When monoclinic V₃Mo₂O₆ (C2/m, No. 12) is calculated with r2SCAN+U, the density ρ is 6.02 g cm⁻³. When AuPTe (P212121) is calculated with r2SCAN+D4, the ΔE_f is 0.02 eV per atom. We ran r2SCAN+D4 on monoclinic monolithium phosphate (LiH₂PO₄) (Pc, No. 7) and found that its theoretical minimum direct band gap is 6.70 eV. We ran r2SCAN+U fit to orders on spinel manganous ferrite (transition: Curie) and found that its paramagnetic Curie temperature θ_p by total-energy mapping of magnetic orders is -810 K, its magnon bandwidth W from a fit to the energies of magnetic configurations is 101 meV and its D_sw (energy-mapping method) is 363 meV Å². In the lab, it shows a Curie-Weiss temperature of 580 K (spinel, polycrystal, magnetic susceptibility).